DFT results

tetragonal GeMg₄O₅ (I4/mmm) was studied in MACE-MPA-0 (machine-learned potential), where its formation energy equals -2.32 eV atom⁻¹.